First-principles data

When the band of the symmetric Ru-C stretch of C bonded to O and Ru (one mode per cell) at the reacting site before the step O-Ru(C5H5)(CO)2* + H2O → O-Ru(OH)(CO)2* + CpH (earlier: RuCpEt(CO)2 binds at O-H and loses Et as C2H6) on (101) surface of α-cristobalite SiO2 with 4.9 Q³ silanols/nm² (slab model with a cell area of 1.6 nm²) is calculated with DFT (PBEsol) (remark: not checked against measurements; less sure, as it couples to atoms that were held), the infrared intensity (per cell, field normal to the surface) is 0.1 km/mol.